Simulation summary

- CaInZnSi2 (I-4m2, No. 119): GGA-PBEsol frequency of the lowest Γ-point optical mode (negative values denote imaginary frequencies) 58.15 cm-1
- C8H6BrN3O2 (P-1, No. 2), pressure: 2 GPa: rVV10 frequency of the lowest Γ-point optical mode (negative values denote imaginary frequencies) 52.27 cm-1
- Zr2TiNbSi4 (Pm, No. 6): MACE-MPA-0 (machine-learned potential) frequency of the lowest Γ-point optical mode (negative values denote imaginary frequencies) 126.0 cm-1
- Lu2AsBi (P4/nmm): MACE-MPA-0 (machine-learned potential) frequency of the lowest Γ-point optical mode (negative values denote imaginary frequencies) -27.65 cm-1
- TaCrGe (P-62m, No. 189): PET-OMat-S (machine-learned potential) frequency of the lowest Γ-point optical mode (negative values denote imaginary frequencies) 90.53 cm-1
- LiTiIrSn (F-43m, No. 216): HSE frequency of the lowest Γ-point optical mode (negative values denote imaginary frequencies) 175.6 cm-1
- KO2I (C2/c): MACE-MPA-0 (machine-learned potential) frequency of the lowest Γ-point optical mode (negative values denote imaginary frequencies) 16.73 cm-1
- CuFe2IO6 (R3): CHGNet 0.3.0 (machine-learned potential) (remark: not the ground state) frequency of the lowest Γ-point optical mode (negative values denote imaginary frequencies) -106.6 cm-1
- Ti4GaC2Se (P-6m2, No. 187): GGA-PBEsol frequency of the lowest Γ-point optical mode (negative values denote imaginary frequencies) 101.0 cm-1
- C4H12F4O2Se2Sn2 (P-1, No. 2), pressure: 1 GPa: rVV10 frequency of the lowest Γ-point optical mode (negative values denote imaginary frequencies) 57.34 cm-1
- MnFe5In4 (P4/mmm): PET-OMat-S (machine-learned potential) frequency of the lowest Γ-point optical mode (negative values denote imaginary frequencies) 50.75 cm-1
- Fe3GeN (Cmcm, No. 63): PET-OMat-S (machine-learned potential) frequency of the lowest Γ-point optical mode (negative values denote imaginary frequencies) 109.0 cm-1
- TlAsP2S6 (P21): PET-MAD-S 1.6 (machine-learned potential) frequency of the lowest Γ-point optical mode (negative values denote imaginary frequencies) 27.23 cm-1
- Mg2TiO4 (P-3m1, No. 164): GGA-PBEsol frequency of the lowest Γ-point optical mode (negative values denote imaginary frequencies) 89.65 cm-1, average high-frequency dielectric constant 3.479, orientationally averaged refractive index in the long-wavelength limit 1.865, optical anisotropy Δn (ne − no) 0.066; vs measured: Mg2TiO4 (cubic, Fd-3m): refractive index = 1.959 (at 589 nm)
- La2Hf2O5Se2 (I4/mmm): SevenNet-0 (machine-learned potential) frequency of the lowest Γ-point optical mode (negative values denote imaginary frequencies) 36.39 cm-1
- LaSeH (P-6m2, No. 187): BEEF-vdW frequency of the lowest Γ-point optical mode (negative values denote imaginary frequencies) 137.9 cm-1, lowest photon energy hν with α ≥ 10 μm⁻¹ 2.778 eV, reflectivity R(λ = 589 nm) 27.31 %, n at 589 nm 3.189, k (589 nm) 0.000, n at 193 nm 1.681